Crystal & Space group & Functional & Density [g/cm³] & Energy above competing phases [meV/atom] & States at Fermi level [per eV per atom] \\
\hline
PdBe2 & Fd-3m & DFT-LDA & 7.20 & 60 & 0.46 \\